Simulation summary

Formula	Symmetry	Theory	Remark	Result
AuInGeSe$_3$	Cmcm, #63	r2SCAN shifted to the HSE06 gap	-	real part of the refractive index for E ∥ a at 589 nm 4.62; index of refraction along b at a wavelength of 589 nm 4.69; refractive index n in the crystallographic c direction at λ = 589 nm 5.92
Ti$_2$V$_4$Ga$_3$C$_3$	C2/c, #15	DFT (r2SCAN)	-	mean Bader effective charge Q$_B$ of Ti 1.50 e; mean Bader effective charge Q$_B$ of V 1.21 e; mean Bader effective charge Q$_B$ of Ga -0.75 e; mean Bader effective charge Q$_B$ of C -1.86 e
SrCaPdAu	F$\bar{4}$3m, #216	DFT (r2SCAN)	-	per-atom electron population of the occupied Pd(4d) states 9.7; normalized first moment of the occupied Pd 4d projected density of states about E$_F$ -2.66 eV; per-atom electron population of the occupied Au(5d) states 9.9; normalized first moment of the occupied Au 5d projected density of states about E$_F$ -4.82 eV
C$_8$H$_3$Cl$_2$CuNO$_4$	P2$_1$/c, #14	r2SCAN+rVV10	-	density of states effective mass for electrons 22 m_e; effective DOS N$_c$ (T = 300 K) 2.7e+21 per cm³; E(next same-spin CB) − E(lowest CB) 0.00 eV; effective mass of a hole (m*$_h$) 6.2 m_e; hole DOS effective mass 4.8 m_e; N$_V$ (300 K) 2.6e+20 per cm³
Mn$_2$AuC	R$\bar{3}$m, #166	DFT (r2SCAN)	-	NN Mn–C separation 2.01 Å; NN Mn–Au separation 2.78 Å
MgAg5Zn6	Immm	DFT (r2SCAN)	-	plasma frequency 8.04 eV; √⟨v_F²⟩ 12.9 ×10⁵ m/s; ρ·λ 10.2 ×10⁻¹⁶ Ω m²; plasma frequency along the direction where it is lowest 7.76 eV; maximum plasma frequency 8.28 eV; product of bulk resistivity and mean free path (ρ$_{0λ}$) along the optimal axis 9.71 ×10⁻¹⁶ Ω m²
TaCoNi6	P4/mmm	DFT (r2SCAN)	-	maximum ρλ over the transport axes 20.6 ×10⁻¹⁶ Ω m²
Ni$_7$Rh$_2$Cu$_2$	P$\bar{1}$, #2	DFT (r2SCAN)	-	electronic density of states at the Fermi level N(E$_F$) 0.96 per eV per atom
Am1 Na1 Nb4 O12	I4/mmm	DFT (r2SCAN)	-	fully spin-polarised energy range at the top of the valence band 1.11 eV; energy of the other spin channel's band edge above the conduction band minimum 0.37 eV
Ba$_2$RhAu$_3$Sn$_4$	P$\bar{4}$m2, #115	DFT (r2SCAN)	-	ε$_1$ at 633 nm -5.3; Im(ε) at 633 nm 14
TbMnO$_4$	I4$_1$/amd, #141	r2SCAN+U	4f levels left out	formation energy relative to the convex hull 118 meV/atom; theoretical density 5.83 g/cm3; net magnetisation without the 4f contribution 0.00 μB per formula unit
PtGe$_2$	P2$_1$/c, #14	DFT (r2SCAN)	-	width of the hyperbolic frequency range 0.00 eV; absorptive part ε$_2$ of the interband dielectric function averaged from 800 to 2500 nm 39
Ba$_2$BiScO$_6$	Fm$\bar{3}$m, #225	DFT (r2SCAN)	-	average atomic basin volume of barium from Bader analysis 22.5 Å^3; average atomic basin volume of bismuth from Bader analysis 11.8 Å^3; average atomic basin volume of scandium from Bader analysis 8.2 Å^3; average atomic basin volume of oxygen from Bader analysis 13.7 Å^3
CuAu$_6$In$_3$	R$\bar{3}$, #148	DFT (r2SCAN)	-	density of states at the Fermi level with spin-orbit coupling 0.31 per eV per atom
Sr$_2$Pt$_2$Ag	Immm, #71	DFT (r2SCAN)	-	CIELAB lightness 72; CIELAB red-green coordinate a* -2; colour coordinate b* 3; CIELAB chroma C* 3
Sc4Rh2InGa	R-3m	DFT (r2SCAN)	-	per-atom electron population of the occupied Sc(3d) states 1.8; normalized first moment of the occupied Sc 3d projected density of states about E$_F$ -2.12 eV; per-atom electron population of the occupied Rh(4d) states 8.4; normalized first moment of the occupied Rh 4d projected density of states about E$_F$ -2.61 eV; per-atom electron population of the occupied In(5s) states 1.2; normalized first moment of the occupied In 5s projected density of states about E$_F$ -6.35 eV
ordered Ba$_{0.5}$Ca$_{0.5}$	Pmma, #51	DFT (r2SCAN)	-	μ$_{0M}$ 0.008 T; spin polarisation at the Fermi level -3 %
Mg$_2$ZnIn$_2$	Amm2, #38	DFT (r2SCAN)	-	imaginary part of the dielectric constant due to interband transitions at 3 eV 6.3; imaginary part of the dielectric constant due to interband transitions at 5 eV 1.3
Y$_2$RuGa$_3$	R$\bar{3}$m, #166	DFT (r2SCAN)	-	absorption cross section per unit volume of a small sphere in water from 400 to 700 nm 16 μm²/μm³; absorption cross section per unit volume of a small sphere in water from 700 to 1350 nm 6.0 μm²/μm³
C11H7N	P21	r2SCAN+rVV10	-	electron m* (∥ a) 2.2 m_e; effective mass of electrons along the crystallographic b axis 6.0 m_e; conduction-band effective mass normal to the (001) plane 8.2 m_e
Mg5Pt2Ga5	C2/m	DFT (r2SCAN)	-	absorption cross section per unit volume of a small sphere in water from 400 to 700 nm 13 μm²/μm³; absorption cross section per unit volume of a small sphere in water from 700 to 1350 nm 3.6 μm²/μm³
MgIr$_2$Sn	P4/mmm, #123	DFT (r2SCAN)	-	λ at the reflectance dip 470 nm; reflectivity at the dip 40 %
Sr$_2$Ag$_2$In$_3$	C2/m, #12	DFT (r2SCAN)	-	CIELAB lightness 84; CIELAB red-green coordinate a* 1; colour coordinate b* 5; CIELAB chroma C* 5
Na$_2$InCrO$_4$	P2/m, #10	r2SCAN+U shifted to the HSE06 gap	-	RI (long-wavelength limit) 1.90; high-frequency dielectric constant 3.61; real refractive index (589 nm) 1.94; optical birefringence (λ → ∞) 0.116; birefringence Δn at 589 nm 0.129; Abbe's number 31